Computed values

Li3Co2Hf3 (No. 189), using the Hf3Co2Cu3 cell parameters by PBEsol -> N(E) within ~0.2 eV of E_F 0.745 states/eV per atom
Hg2PdK2Cl8 (No. 12) by rVV10 -> shear sound speed (polycrystalline) 1.432 km/s, Debye temperature from elastic constants 160.5 K